Simulation summary

Formula  System  Method  Remark  QCC C_Q for Zn-67 [MHz]
amorphous InGaZnO4 (cooled at 270 K/ps)  Zn atom (bonded to 4 O; 2.78 Å from the defect) at an O vacancy holding two H (charge 0; as two H on metals; the missing O was bonded to 2 Ga and 1 Zn; nearest metals Zn at 1.8 Å, Ga at 2.0 Å, Ga at 2.2 Å, In at 3.6 Å and Zn at 3.7 Å)  LAK on r²SCAN geometries  such values missed their lab check; a learned potential made the glass; includes a lasting rearrangement of the glass  -24.3